First-principles data

crystal; symmetry; system; method; density of states within about 0.2 eV of the Fermi level [states/eV per atom]; energy relative to the unstrained cell [meV/atom]; uniaxial stress, positive in tension [GPa]
PtSSnTe3; P3m1, No. 156; -0.5% uniaxial strain parallel to [11-20]; rev-vdW-DF2; 0.498; 0.109; -0.303